crystal & theory & remark & Gibbs free energy of the products relative to the reactants at 300 °C and 1 bar [kJ/mol] & Gibbs free energy of the products relative to the reactants at 400 °C and 1 bar [kJ/mol] \\
\hline
gas-phase oxidative addition WCp2 + CH3OH → WH(CH3O)Cp2 & ωB97M-V//ωB97X-D3(BJ) & this method missed its lab check on transition metals' reaction enthalpies; strong spin-orbit coupling is left out & -42.5 & -24.4 \\